Calculated properties

crystal, case, method, bond length d(Ti–N_ammonia) [Å], Ti–OOH distance [Å], length of the shortest Ti–OH₂ bond [Å], greatest titanium–oxygen bond length to an aqua ligand [Å]
aqueous [Ti(NH3)(OH)(H2O)4]²⁺, "octahedral, doublet", B3LYP-D4/C-PCM with no outer waters, 2.197, 1.820, 2.103, 2.189